LAK predicts that LaAlSiO₅ (space group C2/c, no. 15) has a heat of formation of -3.5 eV/atom. r2SCAN gives BaVAsO₆ (space group P3̄1m, no. 162) a conduction-band effective mass of 1.58 m₀. r2SCAN predicts that AlBiO₃ (space group C2/m, no. 12) (biaxial ε∥ = +2%, (001) plane) has a conduction-band effective mass of 0.74 m₀. PBEsol predicts that Ti4C2AsSe (space group P-6m2) (on the lattice of Hf4C2AsSe) has a near-Fermi-level density of states (DOS, window half-width ≈ 0.2 eV) of 0.595 states/eV per atom. Stillinger-Weber (force field) gives Cd₅ZnS₂Te₄ (space group P3m1, no. 156) a compression modulus of 49 GPa. PET-OMat-S (machine-learned potential) predicts that La₄BiS₇ (space group P4̄m2, no. 115) (pressure: 3 GPa) has a volume of 23 Å³/atom. r2SCAN predicts that Rb₂Al₂Se₃S (space group Pm, no. 6) has a median photon energy of the optical transitions of 7.085 eV. HSE06 gives barium ruthenate (space group P2₁/m, no. 11) a compression modulus of 131 GPa. r²SCAN+rVV10 predicts that W₆InSn (space group Pm3̄, no. 200) has a near-Fermi-level density of states (DOS, window half-width ≈ 0.2 eV) of 0.515 states/eV per atom. r²SCANh predicts that Cs₂LiBiCl₆ (space group Fm3̄m, no. 225) (keeping the Cs₂LiInCl₆ lattice) has a calculated bandgap energy of 4.7 eV. WC predicts that Zr₃TiSe₈ (space group Cmmm, no. 65) (remark: doubtful: it includes the strain energy of another functional's geometry) has a heat of formation of -1.1 eV/atom. r2SCAN gives Ca₂N₂Br (space group C2/c, no. 15) ((010) biaxial strain, ε∥ = +1%, ε⊥ = 0) (remark: doubtful: the average over energy may be far from the value at the Fermi level itself, and can even change the other way) a near-Fermi-level density of states (DOS, window half-width ≈ 0.2 eV) of 0.360 states/eV per atom. r2SCAN gives Sc₂TaNbO₈ (space group Pnc2, no. 30) (pressure: 8 GPa) (remark: doubtful) a harmonic average of the effective mass of holes over crystal directions of 0.922 m₀. GW (G0W0 from r²SCAN) predicts that MgZrTe2 (space group P63/mmc) has a calculated bandgap energy of 0.5 eV. SevenNet-0 (machine-learned potential) predicts that Y2Pd12BiP (space group I4/mmm) has a heat of formation of -0.5 eV/atom. HSE06 predicts that GaSbSe (space group Cm) (remark: doubtful) has a conduction-band effective mass of 0.54 m₀.